Compound & Case & Theory & Remark & Result \\
\hline
amorphous SiO$_{2}$ with a surface OH density of 4.1 nm⁻² & etch step (*O)2Si(OH)2 + HF(g) → (*O)SiF(OH)2 + *OH (HF breaking the Si-O back bond; once the site has reacted with 1 H2O), four-coordinate Si site, Si-O = 1.61/1.63/1.63/1.63 Å in the initial state, 1.63 Å bond dissociates, 1.45 nm² periodic cell & transition-state theory on HSE06-D3(BJ)//r2SCAN+rVV10 with a CCSD(T) cluster correction & r2SCAN+rVV10 missed its lab check on barriers; one patch of a glass that a learned potential made; one site of one small amorphous model; the surface is metastable, as it has a lower form & log10 of the rate of crossing the barrier in s⁻¹ (from the gas at 1 Torr, per free site, 25 °C) -13.6; log10 of the rate of crossing the barrier in s⁻¹ (from the gas at 1 Torr, per free site, 250 °C) -6.9; log10 of the rate of crossing the barrier in s⁻¹ (from the gas at 1 Torr, per free site, 600 °C) -3.3; log10 of the rate constant of crossing the barrier in s⁻¹ (from the adsorbed state, 25 °C) -12.3; log10 of the rate constant of crossing the barrier in s⁻¹ (from the adsorbed state, 250 °C) -1.9; log10 of the rate constant of crossing the barrier in s⁻¹ (from the adsorbed state, 600 °C) 3.5 \\
(2×1) Si(100) with H on every dimer atom, one each & etch step (*Si)2(*SiH)SiH + H2O(g) → (*Si)2(*SiH)Si(OH) + H2(g) (H2O replacing H), 1.18 nm² surface cell & transition-state theory on rev-vdW-DF2//r2SCAN+rVV10 & r2SCAN+rVV10 missed its lab check on barriers & log10 of the rate of crossing the barrier in s⁻¹ (from the gas at 1 Torr, per free site, 25 °C) -18.6; log10 of the rate of crossing the barrier in s⁻¹ (from the gas at 1 Torr, per free site, 250 °C) -9.4; log10 of the rate of crossing the barrier in s⁻¹ (from the gas at 1 Torr, per free site, 600 °C) -4.4; log10 of the rate constant of crossing the barrier in s⁻¹ (from the adsorbed state, 25 °C) -12.3; log10 of the rate constant of crossing the barrier in s⁻¹ (from the adsorbed state, 250 °C) -2.1 \\